Computed values

cyclic adsorbate cyclo[CH2CH2CH2CH2CHCH] on a Mo(110) slab by rev-vdW-DF2 -> nearest-neighbour C_ads–Mo_surf distance 2.20 Å, nearest-neighbour H_ads–Mo_surf distance 1.98 Å, d_max(C-H) within the adsorbate 1.16 Å, max. C-C bond length (adsorbate) 1.54 Å